Calculated properties

Task: estimate the DD-r²SCAN result for Zn on a lattice site in c-Si (total spin moment of 2 μB in the 0 charge state and 1 μB in the -1 charge state) (remark: the spin is unsure; the carrier changes its orbital on the way; from an extrapolated curve; such barriers missed their lab check, and real ones can be far lower).
Answer: ΔE_b for electron capture, q = 0 (classical, from potential energy curves along the configuration coordinate) 1.10 eV, Marcus barrier for electron capture in charge state 0 1.46 eV, classical thermal barrier for hole capture from the 1D configuration-coordinate model, starting charge state -1 0.24 eV and ΔE_b for h⁺ capture (Marcus), initial charge state -1 0.10 eV

Task: estimate the r²SCAN+rVV10 result for a pseudomorphic V film on Ni(111) (3 atomic layers thick).
Answer: WF 5.73 eV, nearest-neighbor distance from the first layer to substrate Ni 2.51 Å, QTAIM (Bader) charge per atom of the first layer 0.29 e, magnitude of the topmost atomic layer's Hirshfeld magnetic moment per atom (spin only) 0.00 μB and top-layer d-band center, ε_d − E_F 0.72 eV

Q: What does rev-vdW-DF2 on r²SCAN+rVV10 geometries give for the reaction Si-H + H2O → Si-OH + H2 of one molecule with one Si-H bond in hydrogenated amorphous silicon nitride (SiN:H) with 20% H (modelled as Si44N62H26) (at one 1.48 Å bond picked as typical, with the attacked Si bonded to H at 1.48, N at 1.74, N at 1.75 and N at 1.78 Å, and the leaving H to 1 Si) (remark: barely checked against measurements; the glass is a bond-switching model; probably about 0.2 eV too low, to judge by coupled cluster on molecules)?
A: The energy of the transition state with respect to the separated reactants (free molecule and glass) is 1.47 eV and the ΔE‡ relative to the molecule's lowest minimum beside the bond is 2.12 eV.

Q: What does r²SCAN+rVV10 give for H2 adsorbed on Ru(0001) + (2×2)-O_hcp at θ = 1/4 (1.01 nm² periodic slab model)?
A: The supercell dipole moment change due to adsorption, positive when the positive end points to the vacuum is 0.09 e Å, the adsorbate-induced work function shift is -0.16 eV, the zero-point vibrational energy correction to E_ads is 0.11 eV and the entropy change on adsorption (harmonic approximation, 250 °C, 1 bar) is -111 J/(mol K).

Q: What does PBE0-D3(BJ)//ωB97X-D3(BJ) give for the gas-phase dissociation TiHCl2 → TiHCl + Cl (remark: not checked against measurements)?
A: The bond dissociation energy at 0 K is 4.62 eV.

Task: estimate the r²SCAN-D4//ωB97X-D3(BJ) result for the gas-phase dissociative electron attachment e⁻ + GaH2Me → GaH2⁻ + CH3 (remark: not checked against measurements).
Answer: reaction threshold energy from thermochemistry at 0 K 1.88 eV

Q: What does CCSD(T)//ωB97X-D3(BJ) give for the splitting of a free ScCl₃(NH₃) molecule into neutral ScCl₂(NH₃) and Cl fragments (remark: not checked against measurements)?
A: The bond dissociation energy at 0 K is 5.48 eV.

Task: estimate the HSE06 on r²SCAN geometries result for an O atom (bonded to 3 In and 1 Zn; 3.40 Å from the defect) at an O vacancy (charge +2; the missing O was bonded to 1 In, 1 Ga and 2 Zn; nearest metals Zn at 2.3 Å, Zn at 2.3 Å, Ga at 2.9 Å, Ga at 3.2 Å and In at 3.7 Å) in amorphous mixed oxide of indium, gallium and zinc in the atomic proportions 4:2:3 (remark: such values missed their lab check; a learned potential made the glass; includes a lasting rearrangement of the glass; the sign means little, as η is near 1).
Answer: ¹⁷O NMR quadrupolar coupling parameter C_Q 2.61 MHz

Q: What does ωB97M-V/SMD//B3LYP-D4 give for the aqueous oxidation of the Si-H bond of Si(OSiH3)(SiH3)2-H (a cluster model of silicon's native oxide) by peracetic acid (+3 explicit H2O, 1 M etchant, 1-step oxidation, alternative to the lowest route found) (remark: this method missed its lab check; probably too high, as this functional overestimates saddles with a long O-O bond)?
A: The Gibbs free energy barrier at 25 °C (largest rise from the reactants or any preceding minimum) is 139.3 kJ mol⁻¹.

Task: estimate the HSE06 on r²SCAN geometries result for an extra Co atom in organosilicate low-k glass (SiCOH) with one methyl group bonded to each Si (net charge +2, Fermi energy at midgap, cell average over ground-state sites) (remark: not checked against measurements; the glass is a bond-switching model).
Answer: E_sol (ref. free Co atom) 0.11 eV

Task: estimate the r2SCAN result for P42/nmc-phase ZrO₂ whose cation sites are 18.8% Sc and whose O sites are 4.69% vacant, the vacancies compensating the dopant (fully relaxed, single Zr₂₆Sc₆O₆₁ SQS) (remark: not checked against measurements).
Answer: shortest cell edge in the pseudocubic setting 5.086 Å, length of the middle pseudocubic axis 5.089 Å and long-axis lattice parameter of the pseudocubic cell 5.120 Å

Q: What does LDA give for wurtzite-structure AlN with 8.33% of its cation sites occupied by Yb (single-domain, fully relaxed Al₄₄Yb₄N₄₈ supercell, one special quasi-random structure) (remark: the same calculation in r2SCAN+rVV10 missed its lab check)?
A: The piezoelectric coefficient d33 is 8.7 pm/V, the piezoelectric coefficient d31 is -3.5 pm/V, the piezoelectric coefficient d15 is -3.3 pm/V and the d33,f piezo coefficient of a clamped thin film (c-axis direction) is 5.91 pm/V.

Task: estimate the ωB97X-D3(BJ) result for an intermediate of the gas-phase ligand exchange HfF4 + Al(CH3)2Cl → HfClF3 + Al(CH3)2F (singlet, with both the old and the new bonds).
Answer: hafnium–fluorine distance for the bond that the reaction cleaves 2.19 Å, Hf-F Mayer bond order (bond broken by the reaction) 0.39, aluminum–chlorine distance for the bond that the reaction cleaves 2.25 Å, Al-Cl Mayer bond order (bond broken by the reaction) 0.72, separation of the hafnium and chlorine atoms between which the reaction forms a bond 2.65 Å and MBO of the Hf–Cl bond that forms in the reaction 0.46

Q: What does r2SCAN give for a Zn atom (bonded to 4 O; 2.64 Å from the defect) at an O vacancy (charge 0; the missing O was bonded to 1 In, 1 Ga and 2 Zn; nearest metals Ga at 1.5 Å, Zn at 1.8 Å, In at 2.3 Å, Zn at 2.6 Å and Ga at 3.4 Å) in a-InGaZnO₄ (cooling rate 270 K/ps) (remark: not checked against measurements; a learned potential made the glass; the structure isn't a minimum in HSE06; includes a lasting rearrangement of the glass; with the core hole its sign may differ)?
A: The Zn 1s binding energy shift without final-state effects, relative to the Zn average in the defect-free film is 0.30 eV and the initial-state Zn 1s core-level shift (CLS) from the same atom's binding energy in the pristine structure is 0.42 eV.

Task: estimate the RPBE-D3//r²SCAN+rVV10 result for Pt(PF₃)₄/α-cristobalite SiO₂(101), single-silanol density 4.9 nm⁻² (molecular adsorbate, areal density 0.61 nm⁻²) (remark: the same calculation in r2SCAN+rVV10 missed its lab check).
Answer: ΔE_ads (negative means binding) -0.57 eV

Q: What does BEEF-vdW on rescaled rev-vdW-DF2 geometries give for C in place of one Rh atom in the top plane of the stepped Rh(211) surface (C relaxes off the site) (remark: the same calculation in rev-vdW-DF2 missed its lab check on pure metals)?
A: The C-on-Rh formation energy E_form (chemical potentials: gas-phase CH₄ − 2 H₂ for C, elemental solid for Rh) is 1.51 eV and the energy of the impurity at this site relative to the same kind of site 4.5 Å deep (negative means more stable here) is -1.95 eV.